Calculated properties

According to MACE-MPA-0 (machine-learned potential), a neutral Rb vacancy defect (next to 4 Cu, 4 S and 1 Te) in Rb₂Cu₂STe in Amm2, orthorhombic (pure-element reservoirs, 36-atom supercell) has an E_f of 1.93 eV. According to MACE-MPA-0 (machine-learned potential), a neutral Ni vacancy in Ti2CoNi2Si10 in R-3m (45-atom cell, from the pure elements) has an E_f of 2.17 eV.